Computed values

Dimethylbis(methylcyclopentadienyl)hafnium adsorbed on O-terminated TiN(111) with 1 ML O on the sites of the next N layer and H on 1/3 of the O atoms (1.62 nm² supercell, gas pressure 10 Pa) was studied in transition-state theory on optB88-vdW//r²SCAN+rVV10 (remark: not checked against measurements), where its log10(θ) at adsorption-desorption equilibrium for the intact molecule, 250 °C, reactions ignored equals -3.4. MoCl5 adsorbed on a full inhibitor layer of bis(dimethylamino)dimethylsilane (bound by SiMe2(NMe2)2 + H* → SiC4H12N* + C2H7N; 1.7 per nm²), less one molecule per cell, on amorphous HfO2 with 6.7 OH per nm² (1.19 nm² cell, gas at 10 Pa) was studied in transition-state theory on r²SCAN+rVV10 (remark: not checked against measurements; its electronic state is in doubt; one patch of a glass that a learned potential made; with estimated vibrations), where its log10(θ) at adsorption-desorption equilibrium for the intact molecule, 400 °C, reactions ignored equals -8.3. Within transition-state theory on optB88-vdW//r²SCAN+rVV10, bis(ethylcyclopentadienyl)ruthenium adsorbed on a full inhibitor layer of (dimethylamino)trimethylsilane (bound by SiMe3(NMe2) → SiC5H14N* + ½ H2; 1.9 per nm²) on Cu(110) (clean surface) (1.08 nm² supercell, gas pressure 10 Pa) (remark: not checked against measurements; with estimated vibrations) is found to have a log10(θ) at adsorption-desorption equilibrium for the intact molecule, 250 °C, reactions ignored of -5.5. Tricarbonyl(trimethylenemethane)ruthenium adsorbed on a full inhibitor layer of octylphosphonic acid (bound by OctPO3H2 + OH* → PC8H18O3* + H2O; 4.1 per nm²) on amorphous SiO2 surface bearing 4.1 OH groups per nm² (1.45 nm² supercell, gas pressure 10 Pa) was studied in transition-state theory on ωB97M-V//r²SCAN+rVV10 (remark: not checked against measurements; one patch of a glass that a learned potential made; the slab has a lower form; with estimated vibrations), where its log10(θ) at adsorption-desorption equilibrium for the intact molecule, 250 °C, reactions ignored equals -8.1. Tris(dimethylamino)silane adsorbed on a full inhibitor layer of aniline (bound by aniline → C6H6N* + ½ H2; 2.7 per nm²), less one molecule per cell, on W(110) (clean surface) (1.48 nm² supercell, gas pressure 10 Pa) was studied in transition-state theory on r²SCAN+rVV10 (remark: not checked against measurements; with estimated vibrations), where its log10(θ) at adsorption-desorption equilibrium for the intact molecule, 250 °C, reactions ignored equals -4.5. Tetrakis(dimethylamido)hafnium adsorbed on a full inhibitor layer of (3-aminopropyl)triethoxysilane (bound by APTES → SiC9H22NO3* + H*; 1.7 per nm²), less one molecule per cell, on a-Si3N4 surface bearing 4.3 NH2 groups and 4.3 NH groups per nm² (1.16 nm² supercell, gas pressure 10 Pa) was studied in transition-state theory on optB88-vdW//r²SCAN+rVV10 (remark: not checked against measurements; one patch of a glass that a learned potential made; the slab has a lower form; with estimated vibrations), where its log10(θ) at adsorption-desorption equilibrium for the intact molecule, 250 °C, reactions ignored equals -10.0. Methoxo(methyl)bis(methylcyclopentadienyl)hafnium adsorbed on 4H-SiC(0001), with one H on each top Si atom (0.98 nm² cell, gas at 10 Pa) was studied in transition-state theory on r²SCAN+rVV10 (remark: not checked against measurements; on the hexagonally stacked one of this polytype's two terraces), where its log10(θ) at adsorption-desorption equilibrium for the intact molecule, 250 °C, reactions ignored equals -9.1. RuO4 adsorbed on a full inhibitor layer of benzenethiol (bound by PhSH → C6H5S* + ½ H2; 1.9 per nm²) on Ru(0001) (clean surface) (1.57 nm² supercell, gas pressure 10 Pa) was studied in transition-state theory on r²SCAN+rVV10 (remark: not checked against measurements; with estimated vibrations), where its log10(θ) at adsorption-desorption equilibrium for the intact molecule, 250 °C, reactions ignored equals 0.0.